{"formula": "BaSnF6(11-20) covered by Ba2Bi2O5(100)", "xc": "r2SCAN+rVV10 with HSE06 band edges", "valence offset (film less substrate) [eV]": 4.94, "conduction offset (film less substrate) [eV]": -0.0848}